The reaction O-H* + AlMe2(OiPr) → O-AlMe2* + iPrOH (AlMe2(OiPr) = isopropoxodimethylaluminium) at a full inhibitor layer of aniline (bound by aniline + OH* → C6H6N* + H2O; 4.5 per nm²), less one molecule per cell, on amorphous Al2O3 with 7.2 OH per nm² (1.11 nm² cell, gas at 10 Pa) was studied in transition-state theory on r2SCAN+rVV10 (remark: not checked against measurements; from a constrained structure, not a true saddle; one patch of a glass that a learned potential made; the slab has a lower form; the top may be a constrained point on the way into the layer; with estimated vibrations), where its log10 of the net rate per site in s⁻¹ at 150 °C, ignoring competing reactions equals -8.2, its log10 of the net rate per site in s⁻¹ at 250 °C, ignoring competing reactions equals -7.8 and its log10 of the net rate per site in s⁻¹ at 350 °C, ignoring competing reactions equals -7.5.